With LDA, we obtain for a two-dimensional (2D) nanosheet of rhombohedral B2CTe (R3m, rhombohedral) (3-layer) a near-Fermi-level density of states (DOS, window half-width ≈ 0.2 eV) of 0.222 states/eV per atom. With PBEsol, we obtain for the (100) surface of β-Sn (I41/amd) (8.7 Å film) a near-Fermi-level density of states (DOS, window half-width ≈ 0.2 eV) of 0.569 states/eV per atom. With PBE, we obtain for the (010) orthorhombic TaTiSi4 surface (Amm2, orthorhombic) (slab thickness = 3.6 Å) a near-Fermi-level density of states (DOS, window half-width ≈ 0.2 eV) of 1.009 states/eV per atom. With RPBE, we obtain for the (111) bcc W surface (slab thickness = 7.4 Å) a near-Fermi-level density of states (DOS, window half-width ≈ 0.2 eV) of 0.904 states/eV per atom.